DFT results

| compound | case | functional | remark | reaction energy relative to isolated adsorbed species, without coadsorbate interactions [eV] |
|---|---|---|---|---|
| the reaction SiHOC(CH3)(CHC(CH3)(O))* → acac* + SiH* on Ru(10-11) | acac: acetylacetonate | rev-vdW-DF2 | not checked against measurements | -0.98 |